According to HISS, Cs<sub>2</sub>Cd<sub>2</sub>SPo<sub>2</sub> [C2/m] has a computed band-gap energy of 2.00 eV.
According to r²SCAN, FeOsIn<sub>6</sub> [Pmn2<sub>1</sub>] has a computed band-gap energy of 0.45 eV.
According to HSE, the (101) surface of Zr4AuAg [P4/mmm] (12.5 Å film) has a computed band-gap energy of 0.00 eV.
According to r2SCAN+D3(BJ), In<sub>3</sub>Al<sub>3</sub>S<sub>2</sub>Te<sub>4</sub> [Cm] has a computed band-gap energy of 1.57 eV.
At the HSE level, a VHfTaC<sub>3</sub>(110) slab [I4mm] (4.4 Å thick film) shows a computed band-gap energy of 0.00 eV.
According to HSE, the (110) surface of ZrAuIn [F-43m] (6.8 Å film) has a computed band-gap energy of 0.00 eV.
According to HISS, an Ag<sub>2</sub>CuAl<sub>2</sub>(10-11) slab [R-3m] (4.9 Å thick film) has a computed band-gap energy of 0.00 eV.
At the r²SCAN level, ordered In<sub>0.5</sub>GaAl<sub>0.5</sub>NP [P1] shows a computed band-gap energy of 0.00 eV.